Within r2SCAN, alpha-Ga2O3 is found to have an electronic permittivity of 4.01, a lowest optical vibration at Γ of 158 cm⁻¹, a highest vibration at Γ, with the longitudinal shift of 704 cm⁻¹ and a mean frequency of the polar vibrations of 319 cm⁻¹. In the lab, it shows an electronic permittivity of 3.69 (α, corundum).
Within optB86b-vdW, PdPtTe3 (R-3m) is found to have a formation energy of -0.35 eV/atom.
Within r2SCAN, K2Pd5Se6 (P-3m1, No. 164) is found to have a magnetic moment of 0.00 μB/atom.
Within PBE, LiSrAuSbAs (P4/nmm, No. 129) is found to have a volume of 23.9 Å³/atom.